Formula & Space group & System & Theory & Remark & Result & observed \\
\hline
Ga2Al3As4Sb & #8 & neutral As monovacancy (site 2 of 4), 30-atom cell & PBEsol & - & theoretical E_LUMO − E_HOMO 0.000 eV & - \\
Ge4Si(100) slab & #12 & 5.7 Å film, hydrogen-capped & SevenNet-0 (machine-learned potential) & - & surface energy referenced to the bulk and molecular H2 0.243 J m-2 & - \\
Sc3InN4 & #139 & neutral In monovacancy, 32-atom cell, from the pure elements & LDA & doubtful: it includes the strain energy of another functional's geometry & E_f 5.0 eV & - \\
SrCa3Hf2Sn2O12 & #81 & - & MACE-MPA-0 (machine-learned potential) & - & cell volume per atom 13 Å³ per atom & - \\
CaZrGa2Pb2 & Amm2 & (010) surface, 8.7 Å film & PET-MAD-S 1.6 (machine-learned potential) & - & E_surf 0.8 J m-2 & - \\
Sn3GeTe2S2Se4 & - & sheet & HSEsol & - & theoretical band gap Eg 0.0 eV & - \\
TiVSi4 & #22 & - & PBEsol & - & lattice parameter a 4.653 Å; length of lattice vector b 8.042 Å; c-axis lattice parameter 8.390 Å; ρ_calc 4.467 g/cm³; nearest-neighbor distance averaged over all atoms 2.482 Å; smallest interatomic separation 2.474 Å & - \\
vanadium pentoxide(010) slab & #59 & 5.8 Å film & LDA & - & IP 6.6 eV & - \\
Cd3Hg2S5 & #160 & - & HSE06 & - & theoretical largest energy gap near the Fermi level 1.243 eV; theoretical E_LUMO − E_HOMO 1.243 eV & - \\
LaNiSi & #109 & neutral interstitial La, 30-atom cell, from the pure elements & PET-OMat-S (machine-learned potential) & - & E_f 2.7 eV & - \\
LaNbO4 & I41/a & (001) surface, 5.9 Å film & PBE & - & IP 6.8 eV & - \\
AuBe & P213 & (001) surface, 11.6 Å film & PBEsol & - & E_surf 1.3 J m-2 & - \\
BiSb3SeTe5 & #8 & - & MACE-MPA-0+D3(BJ) (machine-learned potential) & - & cell volume per atom 31 Å³ per atom & - \\
Pb2Bi2Te5(010) slab & #8 & 9.5 Å film & PBEsol & - & electron affinity (EA) 4.5 eV & - \\
HfPt2S6 & P-31m & sheet, 2 layers & PBE+D3(BJ) & - & hole effective mass (harmonic mean over directions) 1.014 m_0 & - \\
W & Im-3m & (111) surface, 15.6 Å film & PBE & - & E_surf 3.5 J m-2 & W (Im-3m): mean surface energy 2.8 J/m² (crystal-vapor) \\
Ga4Te3S & #8 & - & r²SCAN+D3(BJ) & - & E_f -0.5 eV atom⁻¹ & - \\
ZnHfO3 & #161 & - & PBE & - & lattice parameter a 5.329 Å; c-axis lattice parameter 14.46 Å; ρ_calc 8.176 g/cm³; nearest-neighbor distance averaged over all atoms 2.018 Å; mean nearest-neighbour (NN) distance of zinc for a coordination number of 3 2.006 Å & - \\
NbSiC2(11-20) slab & #160 & 8.0 Å film & PBE & - & work function Φ 4.0 eV & - \\
lead(II) oxide & #31 & two-dimensional structure, 2 layers & r²SCAN+D3(BJ) & - & average electron effective mass 0.30 m_0 & - \\
In2Ga3As5 & #160 & - & PET-MAD-S 1.6 (machine-learned potential) & - & cell volume per atom 25 Å³ per atom & - \\
GaAl5N6(10-10) slab & #157 & 14.1 Å film & PET-OMAD-S (machine-learned potential) & - & E_surf 2.3 J m-2 & - \\
tungsten ditelluride & #31 & two-dimensional structure, 3 layers & r²SCAN+rVV10 & - & DOS within ~0.2 eV of EF 0.166 states/eV per atom & - \\
SiGe & #6 & neutral Si monovacancy (site 3 of 4), 32-atom cell, Ge-rich & PET-OMat-S (machine-learned potential) & - & E_f 2.5 eV & - \\